Simulation summary

r2SCAN+rVV10 on rev-vdW-DF2 geometries gives an ordered monolayer of the carboxylic acid C13H26O2 (R-COOH → RCOO* + ½ H2, R = dodecyl) on pristine Ru(10-10) (coverage 4.36 molecules nm⁻², 1 per surface cell) (remark: this kind of calculation missed its lab check; such changes were mostly too negative) a Φ_coated − Φ_uncoated of -1.38 eV. ωB97X-D3(BJ) gives the first-order saddle point on the gas-phase ligand-exchange pathway from Ti(C2H5)Cl3 + Zn(C2H5)2 to Ti(C2H5)2Cl2 + Zn(C2H5)Cl (reaction path with spin multiplicity 1) a length of the Ti-Cl bond being cleaved of 2.35 angstrom, a Mayer bond index of the breaking Ti···Cl bond of 0.78, a length of the Zn-C bond being cleaved of 2.05 angstrom, a Mayer bond index of the breaking Zn···C bond of 0.62, a length of the forming Ti–C bond of 2.46 angstrom and a forming-bond Ti-C Mayer BO of 0.49. r2SCAN on HSE06 geometries predicts that Pb on Si's site in β-Si3N4 in P63/m (charge -1, spin 1/2, about Cs symmetry, nucleus: N with 2 Si at 1.65 to 1.66 Å and 1 Pb at 2.15 Å, 2.15 Å from the atom with the most spin, mean of 2 alike) (remark: this charge is never the stable one) has a CQ(¹⁴N) of -1.77 MHz and an integrated spin magnetization in the atom's Voronoi volume of 0.183 electrons. r2SCAN with a full core hole gives an O atom (neighbours Zn at 1.98 Å (which has 4 O), In at 2.03 Å (6 O), In at 2.06 Å (5 O)) in amorphous In-Ga-Zn oxide (In:Ga:Zn = 5:1:6) (defect-free, quenched sample 5, 1 eV broadening, energy scale calibrated to ZnO's measured peak) (remark: not checked against measurements; a learned potential made the glass) a σ_peak (O K-edge absorption, 1st of 3 peaks) of 0.57 Mb, a σ_peak (O K-edge, 2nd of 3 peaks) of 1.08 Mb and an O K-edge XANES intensity at the top of peak 3 of 3 (as a cross section) of 0.88 Mb. G0W0@ωB97X-D3(BJ)//ωB97X-D3(BJ) gives gaseous VHEt3 (name: triethylhydridovanadium) (remark: not checked against measurements) an ionisation energy of occupied level 7, counted from the highest, degenerate levels grouped of 10.4 eV, an ionisation energy of occupied level 8, counted from the highest, degenerate levels grouped of 10.4 eV, an ionisation energy of occupied level 9, counted from the highest, degenerate levels grouped of 12.6 eV, an ionisation energy of occupied level 10, counted from the highest, degenerate levels grouped of 12.9 eV, an ionisation energy of occupied level 11, counted from the highest, degenerate levels grouped of 13.2 eV and an ionisation energy of occupied level 12, counted from the highest, degenerate levels grouped of 14.4 eV. optB88-vdW//rev-vdW-DF2 gives atomic Cl adsorbed on Al/Rh-terminated RhAl(110) precovered with 4.9 AlCl per nm² (1.01 nm² cell) (remark: the same calculation in rev-vdW-DF2 missed its lab check on clean surfaces; an adsorbed state may be short-lived) an energy of adsorption (negative = exothermic) of -3.18 eV and a weakening of adsorption relative to the clean surface (positive if weaker) of 0.32 eV. DFT (PBEsol) gives a H monomer on Ag(110) (remark: not checked against measurements) an adatom adsorption energy E_ads (gas-phase atom as zero, negative if bound) of -2.264 eV. DFT (PBEsol) predicts that the band of the symmetric Si-C stretch of CH3 bonded to Si (mixed with the symmetric Si-O stretch of O bonded to two Si; one mode per cell) at the reacting site before the step O-SiMe3* + HfCl4 → O-HfCl3* + SiMe3Cl (earlier: SiMe3(NMe2) binds at O-H and loses NMe2 as HNMe2) on Q³ α-cristobalite SiO2(101) surface (4.9 SiOH nm⁻²) (A_cell = 1.6 nm²) (remark: not checked against measurements; less sure, as it couples to atoms that were held) has an infrared intensity per cell for polarization perpendicular to the surface of 5.0 km/mol. DFT (r2SCAN) gives hafnium disilicide in No. 63 (C49 structure, axes c < a < b, in tension along [100], other stresses relaxed) (remark: past the first instability in r2SCAN) a lowest normal-mode frequency of a small supercell at tensile strain ε = 12.5% (centre-of-mass translations omitted, negative for an unstable mode) of -2.86 THz and a lowest normal-mode frequency of a small supercell at tensile strain ε = 20% (centre-of-mass translations omitted, negative for an unstable mode) of -5.96 THz. HSE06 on r2SCAN geometries predicts that a Ga atom (neighbours O at 1.82, 1.86 and 1.91 Å; H at 1.61 Å; nearest metal Ga at 3.06 Å; 1.61 Å from the defect) at an O vacancy with one H 3.6 Å away (charge -1; as H on metal; the missing O was bonded to 2 Ga and 1 Zn; the metals nearest to the vacant site are Ga at 1.5 Å, Ga at 1.6 Å, Zn at 2.1 Å, Ga at 3.2 Å and Ga at 3.2 Å) in amorphous ternary oxide containing gallium and zinc in a mole ratio of 2 to 1 (remark: such values missed their lab check; a learned potential made the glass; metals trap two of the electrons; includes a lasting rearrangement of the glass) has a quadrupole interaction constant C_Q of the ⁷¹Ga nucleus of -13.7 MHz and an asymmetry parameter η of the electric field gradient tensor of 0.51. ωB97M-V//ωB97X-D3(BJ) gives the gas-phase addition MoO2Br2 + SiCl(CH3)3 → MoO(Si(CH3)3(O))Br2Cl (remark: not checked against measurements) an enthalpy of reaction at 298 K of -26.5 kJ/mol, a ΔGr at 1 bar and 100 °C of 39.1 kJ/mol, a ΔGr at 1 bar and 200 °C of 57.9 kJ/mol, a ΔGr at 1 bar and 300 °C of 76.7 kJ/mol and a ΔGr at 1 bar and 400 °C of 95.4 kJ/mol. hybrid DFT (HSE06) predicts that the complex formed by phosphorus on a lattice site and silicon on a lattice site in germanium (at the measured lattice, charge +1, C3v symmetry, local vibrational mode: the highest of 3, shared by the defect's Si and P) has a vibrational wavenumber in the harmonic approximation using a cell with 64 sites and a single k point of 397 cm^-1.